DFT results

At the GGA-PBEsol level, Mn substituting for Cr in LaCr2Si2C [P4/mmm] (1 in 8) (remark: doubtful) shows a DOS near EF (about ±0.4 eV) of 0.699 states/eV per atom, a spin polarization near the Fermi level of -2.27 %, a net μ_spin per cell of 0.637 μ_B and a maximum local spin moment of 1.011 μ_B.
At the DFT-LDA level, Y3Mn2Ge7 [P2/m] shows a DOS near EF (about ±0.4 eV) of 0.596 states/eV per atom.
According to r²SCAN, a Pb-on-Si substitution (Pb_Si) in beta-ZrSi [Cmcm, orthorhombic] (sublattice concentration 1/12) has a DOS near EF (about ±0.4 eV) of 0.343 states/eV per atom.
At the GGA-PBEsol level, hexagonal V2Nb3N5 [P-6m2, hexagonal] shows a DOS near EF (about ±0.4 eV) of 0.207 states/eV per atom.
According to optB88-vdW, Y8P3Se4S [R-3m] has a DOS near EF (about ±0.4 eV) of 0.357 states/eV per atom.
According to HSE, a Cl-on-Se substitution (Cl_Se) (site 1 of 5) in trigonal W3TaSe5Te3 [P3m1, trigonal] (sublattice concentration 1/15) has a DOS near EF (about ±0.4 eV) of 0.274 states/eV per atom.
At the r²SCAN level, tetragonal InPtMg2Sr [I4mm, tetragonal] shows a DOS near EF (about ±0.4 eV) of 0.503 states/eV per atom.
According to r²SCAN, Fe substituting for Co in MnCo2Sn [Fm-3m] (1 in 16) has a DOS near EF (about ±0.4 eV) of 0.510 states/eV per atom, a net μ_spin per cell of 45.15 μ_B and a maximum local spin moment of 3.512 μ_B.
According to HSE, a Sr-on-La substitution (Sr_La) in tetragonal Co4LaCaGe4 [P4/mmm, tetragonal] (sublattice concentration 1/4) has a DOS near EF (about ±0.4 eV) of 0.280 states/eV per atom.
At the GGA-PBEsol level, In2GaTe3 [P-3m1] shows a DOS near EF (about ±0.4 eV) of 0.430 states/eV per atom.
According to DFT-LDA, a Ru-on-Fe substitution (Ru_Fe) in rhombohedral Fe3Mg2P [R-3m, rhombohedral] (sublattice concentration 1/12) (remark: not the ground state) has a DOS near EF (about ±0.4 eV) of 0.836 states/eV per atom, a spin polarization near the Fermi level of -37.71 %, a net μ_spin per cell of 18.82 μ_B and a maximum local spin moment of 1.806 μ_B.
At the HSE level, a neutral missing Bi atom (V_Bi) in tetragonal BiAu2Mg [P4/mmm, tetragonal] (simulation box of 32 atoms) shows a DOS near EF (about ±0.4 eV) of 0.298 states/eV per atom.
At the GGA-PBEsol level, Si substituting for Al (site 1 of 3) in Ag5Al3 [R3m] (1 in 12) (remark: doubtful) shows a DOS near EF (about ±0.4 eV) of 0.272 states/eV per atom.
According to GGA-PBEsol, ZnWF6 [R-3] has a DOS near EF (about ±0.4 eV) of 1.011 states/eV per atom.
At the HISS level, an In-on-Al substitution (In_Al) (5-fold site) in orthorhombic Al3Ga4CuLa2 [C222, orthorhombic] (sublattice concentration 1/9) shows a DOS near EF (about ±0.4 eV) of 0.220 states/eV per atom.
According to SG4, tetragonal InCo2U2 [P4/mbm, tetragonal] has a DOS near EF (about ±0.4 eV) of 2.012 states/eV per atom.
At the r²SCAN level, a neutral missing In atom (V_In) (next to 1 Ag, 6 In and 5 Ni) in trigonal In9AgNi5 [P31m, trigonal] (simulation box of 30 atoms) shows a DOS near EF (about ±0.4 eV) of 0.344 states/eV per atom.
At the HSE level, a neutral Sb vacancy (next to 2 Ir and 8 Zr) in Zr10IrSb5 [C2] (32-atom cell) shows a DOS near EF (about ±0.4 eV) of 0.626 states/eV per atom.
At the AM05 level, an Al-on-As substitution (Al_As) (site 2 of 2) in hexagonal Mo3Cs2As3 [P-6m2, hexagonal] (sublattice concentration 1/12) shows a DOS near EF (about ±0.4 eV) of 0.567 states/eV per atom.
At the r²SCAN level, a neutral missing Pt atom (V_Pt) (site 4 of 4) in tetragonal Cu2Pt9Co [P4/mmm, tetragonal] (simulation box of 48 atoms) shows a DOS near EF (about ±0.4 eV) of 0.834 states/eV per atom, a spin polarization near the Fermi level of -9.82 %, a net μ_spin per cell of 11.96 μ_B and a maximum local spin moment of 2.318 μ_B.
According to HISS, cubic Ir3Ru [Pm-3m, cubic] has a DOS near EF (about ±0.4 eV) of 0.618 states/eV per atom.
According to GGA-PBEsol, a Ga-on-Al substitution (Ga_Al) (site 4 of 4) in tetragonal Al7Ni4Pt3 [P4/mmm, tetragonal] (7.14% Ga substitution) has a DOS near EF (about ±0.4 eV) of 0.396 states/eV per atom.
At the r²SCAN level, a Ni-on-Zn substitution (Ni_Zn) in hexagonal Al3ZnNb2 [P6_3/mmc, hexagonal] (sublattice concentration 1/6) shows a DOS near EF (about ±0.4 eV) of 0.321 states/eV per atom.
According to r2SCAN+rVV10, delta′-NbN has a DOS near EF (about ±0.4 eV) of 0.192 states/eV per atom.